DFT results

| formula | space group | theory | heat of formation [eV atom⁻¹] | observed |
|---|---|---|---|---|
| Ba8CoNb7O28 | Cm | HSEsol | -2.78 | - |
| Co₇Nb₆ μ phase | - | r²SCAN | -0.08 | - |
| monoclinic Cu₂CeNa₂Te₄ | C2/m | r2SCAN+rVV10 | -0.88 | - |
| rock-salt MgS | Fm3̄m | r2SCAN+rVV10 | -1.70 | formation enthalpy -346 kJ/mol (298.15 K) |
| cubic TaHfC | F4̄3m | r²SCAN | -0.61 | - |
| tetragonal Ag₂Ti₃ | I4/mmm | r²SCAN | 0.00 | - |
| monoclinic ZrO2 | P21/c | PBE0 | -3.62 | formation enthalpy -263.04 kcal/mol (α, monoclinic, single crystal, 298.15 K) |
| hexagonal GaZr₂N | P6₃/mmc | r²SCAN | -1.27 | - |